First-principles data

At the PET-OMat-S (machine-learned potential) level, MgHf2Pd3 [#123] (remark: without LO-TO splitting) shows a highest zone-center phonon of 242 cm-1. According to Tersoff (force field), orthorhombic tridymite (SiO2) [#20] ((001)-plane biaxial strain: -0.5%) has an energy relative to the unstrained cell of 0.348 meV/atom and a mean in-plane stress, positive in tension of -0.711 GPa. At the PBEsol level, LiAuH2 [#166] (under uniaxial strain of -1% in the [11-20] direction) shows a volume of 10 Å³/atom. At the r²SCAN level, MgO2 [#205] ((001)-plane biaxial strain: -3%) (remark: without LO-TO splitting) shows a highest zone-center phonon of 932 cm-1. At the HSE06 level, W2CuNi [#123] shows a lowest optical phonon at the zone centre (negative if imaginary) of 107.2 cm⁻¹. According to PET-MAD-S 1.6 (machine-learned potential), Rh7Sn [#225] (remark: without LO-TO splitting) has a highest zone-center phonon of 246 cm-1. At the SCAN+rVV10 level, LaNi4Zn [#65] shows a formation energy of -0.3 eV/atom. At the optB88-vdW level, Y2ScAlS6 [#146] shows a volume of 22 Å³/atom. According to r²SCAN+D3(BJ), InGaTe2S [#8] has a mean distance from S to its nearest neighbour of 2.364 Å and a mean distance from Te to its nearest neighbour of 2.604 Å. At the r²SCAN level, CaAu3B [P4mm] shows a lowest optical phonon at the zone centre (negative if imaginary) of 33.72 cm⁻¹. At the SevenNet-0 (machine-learned potential) level, Hf2V3Co [#166] (under uniaxial strain of +2% in the [11-20] direction) (remark: without LO-TO splitting) shows a highest zone-center phonon of 245 cm-1. At the PBE0 level, NaIrTe2 [#194] ((0001)-plane biaxial strain: -0.75%) shows a calculated smallest direct gap of 2.050 eV, an energy relative to the unstrained cell of 1.340 meV/atom and a mean in-plane stress, positive in tension of -1.099 GPa. At the r²SCAN+rVV10 level, SnBi4S7 [#164] (under uniaxial strain of -2.4% in the [11-20] direction) shows a lowest optical phonon at the zone centre (negative if imaginary) of 15.81 cm⁻¹. According to r²SCAN, BaAl2O4 [C2] (remark: doubtful) has a mean electronic relative permittivity of 2.856 and a long-wavelength refractive index (mean over directions) of 1.690. When BaAl2O4 (P63) is measured, the refractive index is 1.683 (at 589 nm). At the PBEsol level, CaCoMnGe2 [#119] ((001)-plane biaxial strain: +0.5%) shows a strain normal to the (001) plane of -0.480 %. At the PBEsol level, La2AgGa3 [P3m1] shows a lowest optical phonon at the zone centre (negative if imaginary) of 85.73 cm⁻¹. At the PET-OMat-S (machine-learned potential) level, ZnPt2Ga [#139] shows a bulk modulus of 173 GPa. According to r²SCAN, Cs3RbAu2P2 [Pm] has a formation energy of -0.6 eV/atom. According to PBEsol+U, CeScSi [I4/mmm] has a magnetic moment of 0.3 μB/atom. At the LDA level, RuAl2 [Fddd] (remark: doubtful: the gap is so narrow that the bands may be crossed or inverted) shows a calculated smallest direct gap of 1.250 eV. According to r²SCAN, MgS [#136] ((110)-plane biaxial strain: +2%) has a lattice constant a of 6.812 Å, a lattice constant c of 4.141 Å, a density of 1.950 g/cm³, a mean distance to the nearest neighbour of 2.450 Å, a shortest distance from S to its first shell of neighbours of 2.440 Å and a longest distance from S to its first shell of neighbours of 2.482 Å. Experimentally, unstrained MgS (cubic, Fm-3m) has a density of 2.68 g/cm³ (theoretical density). According to MACE-MPA-0 (machine-learned potential), RbTl2NbSe4 [#121] (pressurized to 3 GPa) (remark: without LO-TO splitting) has a highest zone-center phonon of 298 cm-1. According to HSE06, MgIr3 [Imm2] (-0.75% biaxial strain in the (001) plane) has a volume of 14 Å³/atom. At the DD-RSH-CAM level, BaMg3S4 [#194] shows a calculated band gap of 3.3 eV. According to TASK, MgBePH [P3m1] has a hole mass (harmonic mean over directions) of 0.527 m_e. According to HISS, PbSi3CGe3 [Amm2] has a density of states within about 0.2 eV of the Fermi level of 0.182 states/eV per atom. According to LDA, BeMg3Te4 [#121] (remark: doubtful: it includes the strain energy of another functional's geometry) has a formation energy of -0.7 eV/atom. According to HSE06, CsRbThPbS4 [#10] has a lowest optical phonon at the zone centre (negative if imaginary) of 39.68 cm⁻¹. At the PET-MAD-S 1.6 (machine-learned potential) level, BeCdSSe [#160] shows a volume of 21 Å³/atom. At the PET-OMat-S+D3(BJ) (machine-learned potential) level, CuZnInSe3 [#8] shows a lowest optical phonon at the zone centre (negative if imaginary) of 46.63 cm⁻¹. At the r²SCAN level, Zr2AgCu [#99] (same cell size and shape as Ti2AgCu) shows a resistivity from phonons at 300 K (in the basal plane) of 12.18 μΩ cm, a resistivity from phonons at 300 K (along c) of 12.57 μΩ cm, an electron-phonon coupling constant λ of 0.321 and an electrons' mean free path at 300 K of 9.070 nm. According to PBEsol, NaCd2AlS4 [#121] has an electron effective mass of 0.21 m_e.